First-principles data

La2Cu2GeZn (P-6m2); SG4; mean atomic volume: 21.3 Å³/atom
ZnBiAsSe (R3m), in the ZnInAsSe lattice; optB88-vdW; calculated band gap Eg: 0.18 eV